According to DFT-PBE, alpha-NaFeO2-type NaInO2 (space group R-3m) has a formation energy per atom of -1.59 eV/atom.
According to DFT (LDA), Al2ScYN4 (space group P4/mmm) (remark: doubtful: it includes the strain energy of another functional's geometry) has a formation energy per atom of -1.61 eV/atom.
At the MACE-MPA-0 (machine-learned potential) level, TiZr2TaO8 (space group C2/m) shows a lowest q = 0 optical phonon frequency ν_opt (minus sign if imaginary) of 40.91 cm^-1.
According to DFT-PBE, Au7Ag (space group Fm-3m) has a DOS near E_F (about ±0.2 eV) of 0.320 states/eV per atom, a VRH shear modulus G of 26.19 GPa, an aggregate Young's modulus Y (VRH) of 73.77 GPa, a second-order elastic constant C11 of 154.7 GPa, a second-order elastic constant C12 of 123.6 GPa and a second-order elastic constant C44 of 37.16 GPa.